{"compound": "C", "space_group": "Fd-3m", "system": "Au migration by the interstitial mechanism, path: the lowest for long-range travel, charge -1", "method": "GGA-PBEsol", "migration barrier [eV]": 7.10}